First-principles data

## the reaction Si3H8* → SiH3SiH2SiH2* + H* on Si-terminated tetragonal WSi2(112) precovered with 6.4 Br per nm², 1.24 nm² cell
harmonic transition-state theory on optB88-vdW//rev-vdW-DF2 results
remark: the same calculation in rev-vdW-DF2 missed its lab check on clean surfaces' barriers; the layer has a lower arrangement that the search missed; the surface itself rearranges; the layer rearranges into a higher form than its reference, and a lower one may exist; the saddle is mainly another motion than the bond's breaking
log10(reaction probability per collision from the gas) at 300 °C, site blocking by the layer ignored: -12.2

## Hf(NH2)F2(a) → Hf(NH)F2(a) + H(a) on HfN(100)-Hf/N
rev-vdW-DF2 results
remark: the barrier may be too low, as DFT didn't follow the whole path
d_TS(N-H), breaking bond: 1.41 Å
modulus of the imaginary harmonic frequency of the transition structure on a rigid slab: 1342 1/cm
net atomic Bader charges summed over the adsorbate in the transition state: -0.77 e
ZPE(TS) − ZPE(reactant state): -0.16 eV

## α-Al2O3 [R-3c], Si on Al's site next to interstitial H, net spin 1 μB at charge -1 and 0 μB at charge -2, in a metastable form at charge -2
HISS results
remark: such values missed their lab check
vertical photoionisation energy for electron release from charge state -2: 3.36 eV
photon energy of vertical emission on hole capture at charge -2, if radiative: 6.09 eV

## the aqueous cleavage of the Ge-Ge bond of GeH(OH)2-GeH3 (a cluster model of germanium) by NH2O⁻, 3 further explicit waters, etchant at 1 mol/L, associative path
ωB97M-V/C-PCM//B3LYP-D4 results
remark: this method missed its lab check; ωB97M-V's barriers for Ge and SiGe are far above those from measured etch rates
Δ‡G at 25 °C (greatest increase from the reactants or any preceding local minimum): 61.9 kJ/mol
per-bond log10 TST rate (rate in s⁻¹) for 1 M etchant at T = 25 °C: 2.0